DFT results

PET-OMAD-S (machine-learned potential) run on HgSr2H6 (I4/mmm) finished: compression modulus = 39 GPa
LDA run on Zn3S2Te (P3m1) finished: compression modulus = 80 GPa
r²SCAN run on smithsonite (ZnCO3), (0001) in-plane biaxial strain of +1.6% finished: lowest optical phonon frequency at Γ (imaginary shown as negative) = 147.4 cm^-1, average electronic part of the relative permittivity = 3.245, zero-frequency electronic refractive index (directional average) = 1.801, extraordinary minus ordinary refractive index = -0.239; vs measured: unstrained ZnCO3 (R-3c): refractive index = 1.7; unstrained ZnCO3 (smithsonite, R-3c): size of the birefringence = 0.23 (at 589 nm)
HSE06@PBE run on ordered ZnGa1.5Al0.5O4 (R-3m), +1.5% biaxial strain in (0001), no Poisson relaxation finished: calculated lowest direct band-gap energy E_dir = 4.417 eV
GGA-PBE run on GaLuO3 (I4/mcm) finished: ρ = 8.870 g/cm3, ⟨dNN⟩ = 2.014 Å, unit-cell parameter a = 5.383 Å, cell length c = 7.564 Å, average Ga-site bond length (6 nearest neighbors) = 1.962 Å; vs measured: GaLuO3 (phase not stated): density = 8.8 g/cm³
GGA-PBEsol run on CuNiFe2 (Cm) finished: E_form = 0.09 eV per atom
HSE06@PBE run on cadmoselite (CdSe) finished: calculated lowest direct band-gap energy E_dir = 1.534 eV; vs measured: band gap = 1.73 eV (wurtzite)
GGA-PBEsol run on NbFeO4 (Cmmm), (001) in-plane biaxial strain of +1% (remark: not the ground state) finished: longest center-to-vertex distance in the Nb coordination polyhedron = 1.992 Å, out-of-plane strain normal to (001) = -0.578 %